Simulation summary

- gaseous GaMe2(hmds), name: (bis(trimethylsilyl)amido)dimethylgallium: ωB97M-V//ωB97X-D3(BJ) N 2p share of the orbital emptied by vertical ionization 62 %, C 2p share of the orbital emptied by vertical ionization 27 %, C 2s share of the orbital emptied by vertical ionization 4 %, root-mean-square radius of the orbital emptied by vertical ionization 2.1 Å